DFT (r2SCAN) predicts that Zr<sub>2</sub>PdN (No. 63) has a reflectance dip wavelength of 400 nm and a reflectance at the dip of 39 %.